{"compound": "MgHgZnCdS4", "space_group": "Cm", "method": "DFT (r2SCAN)", "remark": "doubtful: it includes the strain energy of another functional's geometry", "energy of mixing from Hg2ZnCdS4 and Mg2ZnCdS4 in the Cm structure [meV/atom]": -3.165}